First-principles data

Crystal	Space group	Theory	Formation energy [eV atom⁻¹]
Cs3I9W2	R3m	r2SCAN+rVV10	-0.85
MnNi2S3	P6_3/mcm	DFT-r2SCAN	-0.67